DFT results

1. clean monoclinic HfO2(-111) slab, surface Hf atom (bonded to 6 O, and to O of the adsorbate; 1.4 Å below the adsorbate-free surface's top heavy atom) beside adsorbed atomic O, surface coverage 0.76 nm⁻²: r2SCAN+rVV10 minimum bond distance r_min(Hf–O) 2.03 Å, largest bond length d(Hf–O) 2.29 Å, hafnium–oxygen bond distance to the adsorbate 2.18 Å